Simulation summary

| crystal | symmetry | case | method | remark | result |
|---|---|---|---|---|---|
| spinel MgIn₂O₄ | Fd3̄m, #227 | - | r²SCAN | - | electronic contribution to the dielectric constant 3.67; lattice contribution to the permittivity ε_latt 5.24; optical index n 1.92; birefringence δ 0.000; R (below Eg) 0.099; clamped-ion polarisability 10.1 Å³ per formula unit |
| Zn₂VO₄ | Imma, #74 | - | r²SCAN+U | without LO-TO splitting | highest optical phonon frequency at Γ 692 1/cm |
| CoSbTe | Pmn21 | - | r²SCAN | - | electrical resistivity at 300 K 27 μΩ·cm |
| ZnGaAlTe3Se | P1 | - | r²SCAN + SOC | - | intrinsic electrical conductivity divided by the relaxation time at 900 K 0.00042 ×10¹⁸ per Ω m s |
| NaCa2Al2(PO4)2(OH)F4·2H2O | P21/m | - | r²SCAN | - | rms displacement u_rms of Na along [100] at T = 298 K 0.108 Å; rms displacement of Na along the b axis at 298 K 0.087 Å; square root of the c-axis mean-square displacement (MSD) of Na at 298 K 0.141 Å; rms displacement u_rms of Ca along [100] at T = 298 K 0.085 Å; rms displacement of Ca along the b axis at 298 K 0.086 Å; square root of the c-axis mean-square displacement (MSD) of Ca at 298 K 0.080 Å |
| InAlCrF6 | C2 | at 300 K | r²SCAN+U | - | median group velocity vg of the heat carriers in the direction of maximum thermal conductivity 1.4 km/s; κ-weighted median phonon lifetime for transport along the most conductive direction 0.68 ps |
| GeS₂ | I4̄2d, #122 | - | r²SCAN | - | single-crystal elastic constant C11 45.5 GPa; single-crystal elastic constant C12 -0.7 GPa; single-crystal elastic constant C13 24.7 GPa; single-crystal elastic constant C33 44.7 GPa; single-crystal elastic constant C44 28.1 GPa; single-crystal elastic constant C66 12.5 GPa |
| AuV₂O₆ | P1̄, #2 | - | r²SCAN+U and HSE06 | - | electronic contribution to the dielectric constant 5.79; lattice contribution to the permittivity ε_latt 6.39; optical index n 2.41; birefringence δ 0.650; R (below Eg) 0.170; clamped-ion polarisability 18.0 Å³ per formula unit |
| RbBe₂(BO₃)F₂ | R32, #155 | - | r²SCAN | - | maximum thickness-shear-mode (TSM) coupling coefficient k² 0.0 %; maximum effective transverse piezoelectric stress constant of a clamped thin film 0.04 C m⁻²; energy harvesting figure of merit in the optimum orientation 0.03 GPa |
| ThTa₂O₇ | C2/m, #12 | - | HSE | - | electronic contribution to the dielectric constant 4.64; optical index n 2.15; birefringence δ 0.139; R (below Eg) 0.134; clamped-ion polarisability 16.4 Å³ per formula unit |
| Ag₃AsSe₄ | Pmn2₁, #31 | - | r²SCAN and r²SCAN+rVV10 | - | electronic contribution to the dielectric constant 10.6; lattice contribution to the permittivity ε_latt 2.51; optical index n 3.26; birefringence δ 0.151; R (below Eg) 0.281; clamped-ion polarisability 35.8 Å³ per formula unit |
| Cu₂CdSiTe₂Se₂ | Fmm2, #42 | - | r²SCAN | - | fixed-lattice dE_CBM/dT at 300 K -0.13 meV/K; conduction band edge shift due to zero-point motion in a fixed cell -18 meV; electron–phonon renormalisation of the conduction band minimum at 300 K with fixed lattice parameters -47 meV |
| Cu₂CdSiS₄ | I4̄2m, #121 | 600 K | r²SCAN | - | κph ∥ a 2.1 W/m-K; phonon thermal conductivity along b 2.1 W/m-K; lattice part of the thermal conductivity along c 1.6 W/m-K |
| NiPtF₆ | P3̄1c, #163 | - | r²SCAN+U | - | average on-site IFC (Ni) 214 N/m; average on-site IFC (Pt) 820 N/m; average on-site IFC (F) 170 N/m |
| NaNbS2 | P63/mmc | at 300 K | r²SCAN | - | κph ∥ a 19 W/m-K; phonon thermal conductivity along b 19 W/m-K; lattice part of the thermal conductivity along c 4.7 W/m-K |
| VSe | P6₃/mmc, #194 | 600 K | r²SCAN | - | 3rd-order/2nd-order force ratio in percent for thermal displacements with classical statistics 26; Γ_4ph as a percentage of Γ_total for heat-carrying phonons 19; percentage contribution of tunneling to thermal conductivity 3 |
| Ca₃BiAs | Pmmn, #59 | - | r²SCAN+rVV10 | - | percent expansion of the a axis for 1% volume expansion 0.22; axial strain εb (%) at a volume strain of 1% 0.41; axial strain εc (%) at a volume strain of 1% 0.38 |
| AgMgZnF₆ | C2/c, #15 | 300 K | r²SCAN | - | κph ∥ a 4.0 W/m-K; phonon thermal conductivity along b 3.1 W/m-K; lattice part of the thermal conductivity along c 2.5 W/m-K |
| Na₄TiO₄ | P1̄, #2 | - | r²SCAN | - | formation energy from the elements -2.3 eV atom⁻¹ |
| W₂N | P6₃/mmc, #194 | - | PBEsol + SOC | - | electron-phonon interaction constant λel-ph 0.48; relative contribution of the three lowest phonon branches to λ 27 %; Tc 1.3 K; superconducting critical temperature Tc (anisotropic calculation) 1.6 K; Tc (McMillan) 1.6 K; Tc^AD 1.6 K |
| TlPt₂S₃ | P3̄m1, #164 | negative charge carriers (e⁻) | HSE06 + SOC | - | highest power factor normalised by the relaxation time at 300 K 30 ×10¹⁰ W/(m K² s); highest power factor normalised by the relaxation time at 600 K 61 ×10¹⁰ W/(m K² s); highest power factor normalised by the relaxation time at 900 K 76 ×10¹⁰ W/(m K² s) |
| Lu₃TaO₇ | C222₁, #20 | free holes | HSE06 + SOC | - | peak thermoelectric power factor per relaxation time at 300 K for a thermopower magnitude of 100 μV/K or more 6.8 ×10¹⁰ W/(m K² s) |
| Cu₂MgSiTe₃S | Cm, #8 | 600 K | r²SCAN+rVV10 | - | κph ∥ a 2.4 W/m-K; phonon thermal conductivity along b 2.1 W/m-K; lattice part of the thermal conductivity along c 2.1 W/m-K |
| K₃(CO₃)F | R3̄c, #167 | negative charge carriers (e⁻) | r²SCAN + SOC | - | absolute Seebeck coefficient S(T = 300 K) at doping level N = 1e+18 cm⁻³ -424 μV K⁻¹; absolute Seebeck coefficient S(T = 300 K) at doping level N = 1e+19 cm⁻³ -232 μV K⁻¹; absolute Seebeck coefficient S(T = 300 K) at doping level N = 1e+20 cm⁻³ -79 μV K⁻¹ |